Q: What does DFT-r2SCAN give for Hg4Cd2SeTe5 [Cm]?
A: The theoretical density is 7.018 g cm⁻³, the avg. NN distance r_NN is 2.789 angstrom, the lattice constant a is 15.25 angstrom, the cell parameter along the b axis is 4.608 angstrom, the c-axis lattice parameter is 12.98 angstrom and the angle β between the conventional lattice vectors a and c is 115.1 °.

Q: What does PET-OMat-S (machine-learned potential) give for ZnRuMn2C [P4/mmm] (remark: not the ground state)?
A: The wavenumber of the lowest-lying optical phonon at the Brillouin zone centre (negative if imaginary) is 101.9 cm^-1.

Q: What does EAM (force field) give for Al2Ni5Cu [I4/mmm] (remark: without LO-TO splitting)?
A: The highest optical phonon frequency at Γ is 341 cm^-1.

Task: estimate the DD-r2SCANH result for cassiterite (tin dioxide) (+2.25% shear, axes [110] and [001]).
Answer: calculated band-gap energy 3.84 eV
Experimentally, SnO2 (P42/mnm) has a band gap of 3.6 eV (n-type).

Q: What does TM give for In3BN2P2 [P3m1] (under 6 GPa pressure)?
A: The DOS within ~0.2 eV of E_F is 0.111 states/eV per atom.

Q: What does DFT-PBEsol give for Al7P2As3Bi2 [R3m] (+1.6% isotropic strain within the (0001) plane)?
A: The DOS within ~0.4 eV of E_F is 0.082 states/eV per atom, the ΔE vs. the undeformed cell is 4.890 meV atom⁻¹ and the average in-plane stress (σ_xx + σ_yy)/2 (tensile > 0) is 1.993 GPa.

Task: estimate the DFT (LDA) result for Mg5Cd2S4Se3 [R3m].
Answer: calculated band-gap energy 1.43 eV

Task: estimate the DFT-r2SCAN result for TaHf2TiSi4 [Pmmm].
Answer: volume 16.2 Å³/atom

Q: What does MACE-MPA-0 (machine-learned potential) give for Al5Ru6Ta [Cmmm]?
A: The bulk elastic modulus is 219 GPa.

Q: What does LDA (VWN) give for CuV7 [I4/mmm]?
A: The DOS within ~0.2 eV of E_F is 1.218 states/eV per atom.

Task: estimate the SCAN+rVV10 result for MgBaAsH [P4/nmm].
Answer: formation energy from the elements -0.97 eV atom⁻¹

Task: estimate the DD-r2SCANH result for ZnMgSSe [Pm] (-0.8% isotropic strain within the (001) plane).
Answer: calculated minimum direct band gap 3.744 eV